Calculated properties

At the PET-MAD-S 1.6+D3(BJ) (machine-learned potential) level, Ge(Al) (site 2 of 3) in triclinic Al3Ga2N2P3 (space group P1) (1 out of 9) shows an energy of substitution of 1.6 eV.
According to HSE12, a (11-20) slab of trigonal ordered Sc0.5Al0.5N (space group P3m1) (6.6 Å thick) has an ionisation energy of 5.4 eV.
At the r2SCAN level, tetragonal GaAu2BaGe (space group P4/nmm) shows a heat of formation of -0.6 eV atom⁻¹.
At the WC level, Co(Pd) (site 3 of 4) in trigonal NiPd7Pt4 (space group P-3m1) (dopant: Co, 14.3%) (remark: doubtful: the run may have ended in a false, metastable or unconverged electronic or spin state) shows a density of electronic states g(E) within roughly 0.4 eV on either side of the Fermi level of 1.795 states/eV per atom, a net magnetic moment of the simulation cell (spin only) of 0.000 Bohr magnetons and a maximum spin magnetic moment on a single atom of 0.000 Bohr magnetons.